DFT results

## first intermediate in the aqueous cleavage of the Ge-O bond of Ge(OH)3-OH by water, 3 further explicit waters, in pure water, associative path; at this point: adduct
B3LYP-D4/C-PCM results
Ge–O distance to the leaving group: 1.799 Å

## the first transition state in the aqueous cleavage of the Ge-O bond of Ge(OGeH3)(OH)2-OGeH3 (a cluster model of GeO2) by H2O2 (keeping its O-O bond), 3 further explicit waters, etchant at 1 mol/L, associative path; at this point: Ge-O forms and H transfer
B3LYP-D4/C-PCM results
Ge–O distance to the leaving group: 1.798 Å
absolute value of the imaginary frequency: 376 cm^-1
internuclear distance of the nascent Ge–O bond: 2.040 Å
angle between the forming bond and the leaving-group bond: 88 °